DFT results

With B2GP-PLYP-D3(BJ)//ωB97X-D3(BJ), we obtain for the gas-phase dissociation OsOCl3 → OsOCl2 + Cl (remark: not checked against measurements) a bond dissociation energy at 0 K of 2.54 eV.

With PBE0-D3(BJ)//ωB97X-D3(BJ), we obtain for gaseous SiF (name: fluorosilylidyne radical) (remark: this method's mean absolute error is over its lab check's limit) an adiabatic electron affinity of 0.95 eV.

Calculations on the gas-phase reaction MoI4 + H2 → MoHI3 + HI with r2SCAN-D4//PBE0-D3(BJ) (remark: not checked against measurements; the saddle lies below the separated products; oxidative addition wasn't searched) yield an activation enthalpy at 298 K (one step, from separated reactants) of 125.3 kJ/mol.

With transition-state theory on optB88-vdW//r2SCAN+rVV10, we obtain for tricarbonyl(trimethylenemethane)ruthenium adsorbed on a full inhibitor layer of butanal (bound by butanal → C4H7O* + ½ H2; 5.6 per nm²) on bare (100) face of TiN (slab cell with a surface area of 1.78 nm²) (remark: not checked against measurements; its electronic state is in doubt; with estimated vibrations) a log10 of the rate constant of molecular desorption in s⁻¹ (150 °C) of 11.1 and a log10 of the rate constant of molecular desorption in s⁻¹ (250 °C) of 12.4.

With ωB97M-V//ωB97X-D3(BJ), we obtain for gaseous Zr(OtBu)⁺ (cation of: (tert-butoxo)zirconium) a ground-state spin multiplicity of 3.

With r²SCAN, we obtain for a Zn atom (bonded to 4 O; 3.64 Å from the defect) at an O vacancy (charge 0; the missing O was bonded to 2 Ga and 1 Zn; nearest metals Ga at 1.4 Å, Ga at 1.6 Å, Zn at 1.7 Å, Zn at 3.3 Å and Zn at 3.4 Å) in amorphous Ga-Zn mixed oxide with a molar Ga-to-Zn ratio of 1:5 (remark: not checked against measurements; a learned potential made the glass; with the core hole its sign may differ) an initial-state Zn 1s binding-energy shift (relative to its element's mean in the defect-free film) of -0.04 eV and an initial-state Zn 1s binding-energy shift (relative to the same atom without the defect) of -0.09 eV.

Calculations on an In atom (bonded to 6 O at 2.14 to 2.28 Å) in glassy In₂O₃ (melt-quench model no. 3, without defects) with HSE06 on r2SCAN geometries (remark: such values missed their lab check, which had only other elements; a learned potential made the glass) yield a quadrupole coupling C_Q of ¹¹⁵In of 124 MHz.

With LAK ΔSCF on r2SCAN geometries, we obtain for an O atom (neighbours Ga at 1.91 Å (which has 3 O), In at 2.20 Å (6 O), In at 2.22 Å (5 O), In at 2.31 Å (6 O); 2.61 Å from the defect) at an O vacancy holding one H (charge -1; as H on metal; the missing O was bonded to 2 In and 1 Ga; nearest metals In at 1.7 Å, In at 1.8 Å, In at 2.1 Å, In at 3.0 Å and In at 3.6 Å) in amorphous oxide with a metal composition of In:Ga:Zn = 4:1:1 (remark: not checked against measurements; a learned potential made the glass; it may ionize in a larger cell; metals trap two of the electrons, and in HSE06 such forms are almost never as stable as charge +1; without the cell's charged background, about 0.2 eV higher per unit of positive charge) a core-level O 1s binding-energy shift (relative to its element's mean in the defect-free film) of 0.13 eV.

Calculations on gaseous Ba(NEt2)2 with PBE0-D3(BJ) yield a dipole moment of 5.49 D, a HOMO energy of -4.53 eV, a calculated HOMO-LUMO gap of 3.43 eV, a zero-point energy of 713.9 kJ/mol, a standard entropy at 298 K of 555 J/(mol K) and a harmonic wavenumber of the strongest infrared band of 2890 cm-1.

With r2SCAN on HSE06 geometries, we obtain for Al on Si's site next to interstitial C in diamond cubic Si (Fd-3m) (charge 0, spin 1/2, about C2v symmetry, nucleus: Si with 1 C at 1.82 Å and 3 Si at 2.33 to 2.46 Å, 1.82 Å from the atom with the most spin, mean of 2 alike) a net spin on the atom (in its Voronoi cell) of 0.006 electrons.

Calculations on the reaction O-H* + HfCl4 → O-HfCl3* + HCl at a full inhibitor layer of dichlorodimethylsilane (bound by SiMe2Cl2 + H* → SiC2H6Cl* + HCl; 2.8 per nm²), less one molecule per cell, on amorphous SiO₂ with 4.1 OH/nm² (1.45 nm² supercell, gas pressure 10 Pa) with transition-state theory on rev-vdW-DF2//r2SCAN+rVV10 (remark: not checked against measurements; one patch of a glass that a learned potential made; the slab has a lower form; with estimated vibrations) yield a log10 of the net rate per site in s⁻¹, ignoring competing reactions (150 °C) of 0.0, a log10 of the net rate per site in s⁻¹, ignoring competing reactions (250 °C) of -0.1 and a log10 of the net rate per site in s⁻¹, ignoring competing reactions (350 °C) of -0.2.

Calculations on the reaction N-SiH3* + NH3 → N-SiH2(NH2)* + H2 (co-reactant's ligand exchange; following N-H* + SiH3(NiPr2) → N-SiH3* + HNiPr2; the grafted Si is bonded to one NH of the surface) on beta-Si₃N₄ (0001) surface, 6.0 NH₂/nm² + 6.0 NH/nm² (lateral cell area of 1.50 nm²) with rev-vdW-DF2//r2SCAN+rVV10 (remark: r2SCAN+rVV10 missed its lab check on barriers) yield an activation barrier (from the adsorbed state) of 1.37 eV, a transition-state energy (relative to the separated reactants) of 1.14 eV and a reverse barrier (from the adsorbed products) of 1.68 eV.